crystal & space group & system & theory & remark & result & observed \\
\hline
CuAl2-type In₂Cu & - & strained +3% in shear between [001] and [100] & PBEsol & - & lowest zone-center optical phonon frequency (negative if imaginary) 73.17 cm-1 & - \\
ZnAsS & Pmn21 & - & r2SCAN+rVV10 & - & V/N 18.6 Å3/atom & - \\
YTaSb & P4/nmm, tetragonal & - & HSE06 & - & calculated energy gap 0.00 eV & - \\
NiSiO₃ & R3̄, rhombohedral & - & r2SCAN & - & maximum local spin moment 1.680 μB & - \\
ZrHgTe₂ & R3̄m, rhombohedral & - & r2SCAN & - & V/N 32.9 Å3/atom & - \\
SrAgRhH₆ & F4̄3m, cubic & lattice parameters set to CaAgRhH₆ values & sX-LDA & - & calculated smallest valence-to-conduction band gap at the same k-point 4.375 eV & - \\
Ag2Ga2S3Te & C2 & +1.5% biaxial strain in the (001) plane & r2SCAN & - & strain energy 2.241 meV/atom; ⟨σ_∥⟩ (tension positive) 1.022 GPa & - \\
Ta₃W & P2/m, monoclinic & - & PBEsol & - & bulk resistivity at room temperature 11.2 uOhm cm & - \\
CuAu-ordered CuAlSe₂ & - & - & GW (G0W0 from HSE06) & - & calculated energy gap 2.36 eV & CuAlSe2 (chalcopyrite, I-42d): band gap = 2.67 eV \\
SrHfCuAs2 & I-4m2 & - & vdW-DF2 & - & formation energy per atom -0.70 eV/atom & - \\
Y₂CuZnBi₂O₂ & P4̄m2, tetragonal & - & BEEF-vdW & - & V/N 20.9 Å3/atom & - \\
Y4Se3SCl4 & Fmm2 & +1.5% shear strain between [100] and [001] & HSE06+D3(BJ) & - & calculated smallest valence-to-conduction band gap at the same k-point 3.338 eV; strain energy 0.149 meV/atom; shear component of the stress tensor 0.119 GPa & - \\
KRbTe & F4̄3m, cubic & - & PBEsol & - & m_e* 0.29 m_0 & - \\
SrTiN₂ & R3̄m, rhombohedral & - & LDA & without LO-TO splitting & highest phonon wavenumber at q = 0 (without LO–TO splitting) 638 cm-1 & - \\
RbIrS₂ & R3̄m, rhombohedral & - & PBEsol & - & V/N 20.4 Å3/atom & - \\
MgSiP2 & Cm & - & LDA & - & formation energy per atom -0.34 eV/atom & - \\